Computed values

[r2SCAN+rVV10] InF3(01-12) slab, ligand transfer F* + SiCl2(CH3)2 → Cl* + SiFCl(CH3)2, which hands Cl to a top In atom (originally bonded to 6 F), 1.17 nm² cell: chlorine-indium distance in the transition-state geometry, for the bond that forms = 2.45 Å, silicon-fluorine distance in the transition-state geometry, for the bond that forms = 1.79 Å, r(Si-Cl) at the TS, bond broken = 2.53 Å, F-In distance at the transition state, a bond that the reaction breaks, shorter of two = 2.11 Å, F-In interatomic distance at the saddle point, longer of two bonds the reaction breaks = 3.50 Å, ω_imag at the TS, lower bound on its absolute value = 70 1/cm